DFT results

Within GGA-PBEsol, YGe₃ in Cmcm, orthorhombic ((010) plane strained biaxially by +0.8%) is found to have a longest Y–neighbour distance in the first coordination sphere of 3.213 angstrom and a strain perpendicular to the (010) plane of -0.526 %.
Within r2SCAN meta-GGA, YNiB₂ in Amm2, orthorhombic (under uniaxial strain of +2.25% in the [100] direction) is found to have a longest Y–neighbour distance in the first coordination sphere of 3.156 angstrom and a mean transverse strain ε_trans of -0.366 %.
YGaAl₃N₅ in Imm2, orthorhombic was studied in r2SCAN meta-GGA, where its longest Y–neighbour distance in the first coordination sphere equals 2.205 angstrom.
YScAg₄ in C2/m, monoclinic ((010) plane strained biaxially by +1.5%) was studied in r2SCAN meta-GGA, where its longest Y–neighbour distance in the first coordination sphere equals 3.056 angstrom and its strain perpendicular to the (010) plane equals -1.805 %.